Simulation summary

At the r2SCAN meta-GGA level, strontium incorporated on the calcium sublattice (SrCa) in calcium titanium fluoride (CaTiF$_6$) (space group C2/m, no. 12) (1 of 4 replaced) (remark: doubtful: the cells may differ in a second way, such as a distortion that only some of them made, so their differences needn't come from the stated change) shows an energy of substitution of 0.08 eV. At the r²SCAN+SOC level, chlorine incorporated on the sulfur sublattice (ClS) (site 2 of 3) in Zn$_4$Hg$_2$S$_3$Se$_3$ (space group P1, no. 1) (1 of 6 replaced) (remark: doubtful: it includes the strain energy of another functional's geometry) shows an energy of substitution of 0.62 eV. At the PET-OMAD-S (machine-learned potential) level, lead incorporated on the indium sublattice (PbIn) in Pt-In compound Pt$_7$In (space group Fm$\bar{3}$m, no. 225) (1 of 4 replaced) shows an energy of substitution of 1.27 eV. At the PET-OMat-S (machine-learned potential) level, Cl substituting for S (next to 3 Ti) in TiPtS4 (space group P-3m1) (1 in 16) (remark: doubtful: it includes the strain energy of another functional's geometry) shows an energy of substitution of -0.84 eV. At the HSE06 hybrid DFT level, barium on the cesium site (8-fold site) in Cs3MnH5 (space group I4/mcm) (substitution level 1/12) shows an energy of substitution of -0.05 eV. At the rev-vdW-DF2 level, bismuth incorporated on the selenium sublattice (BiSe) (next to 3 Ti) in MoTiSe$_2$Te$_2$ (space group P3m1, no. 156) (1 of 8 replaced) shows an energy of substitution of 2.23 eV. According to GGA-PBEsol, iron incorporated on the cobalt sublattice (FeCo) (12-fold site) in antiperovskite Co$_4$N (1 of 32 replaced) has an energy of substitution of -0.34 eV. According to r2SCAN meta-GGA, iridium incorporated on the tantalum sublattice (IrTa) in tantalum telluride (TaTe$_4$) (space group C2/c, no. 15) (1 of 6 replaced) (remark: doubtful) has an energy of substitution of 2.65 eV. According to optB86b-vdW, Sr substituting for Bi (site 2 of 2) in rhombohedral BaBiO3 (space group R-3) (1 in 8) (remark: doubtful: it includes the strain energy of another functional's geometry) has an energy of substitution of -2.81 eV. According to MACE-MPA-0 (machine-learned potential), Se substituting for N in Hf3Zn3N (space group Fd-3m) (1 in 4) has an energy of substitution of 3.18 eV. At the HSE06 hybrid DFT level, tungsten incorporated on the zirconium sublattice (WZr) (site 1 of 2) in zirconium cobalt boride (ZrCo$_3$B$_2$) (space group R$\bar{3}$m, no. 166) (1 of 6 replaced) shows an energy of substitution of 1.52 eV. At the GGA-PBEsol level, cobalt incorporated on the iridium sublattice (CoIr) in B2 AlIr (space group Pm$\bar{3}$m, no. 221) (1 of 16 replaced) shows an energy of substitution of 0.55 eV. According to PET-MAD-S 1.6 (machine-learned potential), tin incorporated on the germanium sublattice (SnGe) (site 2 of 5) in Ge$_5$Si (space group P2$_1$, no. 4) (1 of 20 replaced) has an energy of substitution of 0.40 eV. According to r2SCAN meta-GGA, phosphorus incorporated on the sulfur sublattice (PS) (site 1 of 8) in tantalum tungsten molybdenum sulfide (TaW$_2$MoS$_8$) (space group Cm, no. 8) (1 of 32 replaced) (remark: doubtful: it includes the strain energy of another functional's geometry) has an energy of substitution of 1.85 eV. According to TM, Hf substituting for Ti in TiNiAl5 (space group R3m) (1 in 4) (remark: doubtful: it includes the strain energy of another functional's geometry) has an energy of substitution of 0.34 eV. At the mBEEF level, titanium incorporated on the chromium sublattice (TiCr) (site 2 of 2) in magnesium chromium sulfide (MgCr$_4$S$_8$) (space group R$\bar{3}$m, no. 166) (1 of 8 replaced) (remark: doubtful: it includes the strain energy of another functional's geometry) shows an energy of substitution of -2.13 eV.